At the HSE06 hybrid DFT level, Mg3Cd3S4Se2 (space group P3m1) (cell parameters taken from Mg3Zn3S4Se2) shows a me* of 0.22 mₑ.
At the rev-vdW-DF2 level, GeSc4Se7 (space group P-3m1) (+2.25% [11-20] uniaxial strain) shows a computed Eg of 0.9 eV.
According to rev-vdW-DF2, C2H6Hg (space group P2_1/c) (at a pressure of 1 GPa) (remark: doubtful) has a directionally averaged hole effective mass (harmonic mean) of 1.779 mₑ.
According to r2SCAN meta-GGA, ScGe3S6H3 (space group R3m) has a computed lowest direct bandgap of 1.498 eV.
In the lab, NiSi (Pnma) shows a Young's modulus of 132 GPa (average for polycrystalline thin film). According to CHGNet 0.3.0 (machine-learned potential), NiSi (space group P4/mmm) has a G_VRH of 41.45 GPa, a VRH Young's modulus of 115.2 GPa, an elastic modulus C11 of 214.2 GPa, an elastic modulus C12 of 138.3 GPa, an elastic modulus C13 of 153.0 GPa and an elastic modulus C33 of 252.4 GPa.
According to GGA-PBEsol, CdHg4SeTe4 (space group Imm2) (biaxially strained by -3% in the (001) plane) has an atomic volume of 33 A^3/atom.
According to HSE06 hybrid DFT, Hf5In4Al (space group P4/mmm) has a computed Eg of 0.0 eV.
At the WC level, FeTi2Ge2 (space group P4/mbm) shows a magnetization M of 0.2 μ_B/atom.